Simulation summary

| crystal | space group | method | energy separation to the next band at the valence band maximum [eV] |
|---|---|---|---|
| yavapaiite-type BaGeO8P2 | - | a calculation of effective masses (r2SCAN on HSE06's structure, without spin-orbit coupling) | 0.22 |
| Sr3P2O2S6 | C2/m | a calculation of effective masses (r2SCAN on HSE06's structure, without spin-orbit coupling) | 1.09 |
| tetragonal GeO8Zr3 | I-42m | a calculation of effective masses (r2SCAN on HSE06's structure, without spin-orbit coupling) | 0.00 |
| Sr2Ca(PO4)2 | R-3m | a calculation of effective masses (r2SCAN on HSE06's structure, without spin-orbit coupling) | 0.00 |
| monoclinic O19Sr7W4 | C2/m | a calculation of effective masses (r2SCAN on HSE06's structure, without spin-orbit coupling) | 0.07 |
| palmierite-type strontium phosphate | - | a calculation of effective masses (r2SCAN on HSE06's structure, without spin-orbit coupling) | 0.00 |
| α-zinc chloride | - | a calculation of effective masses (r2SCAN on HSE06+D3's structure, without spin-orbit coupling) | 0.02 |
| rhombohedral ordered Ga0.5Al0.5Sb | R3m | a calculation of effective masses (r2SCAN on HSE06's structure, without spin-orbit coupling) | 0.00 |
| GaAl2N3 | Cm | a calculation of effective masses (r2SCAN on HSE06's structure, without spin-orbit coupling) | 0.04 |
| InAlSb2 | P-4m2 | a calculation of effective masses (r2SCAN on HSE06's structure, without spin-orbit coupling) | 0.00 |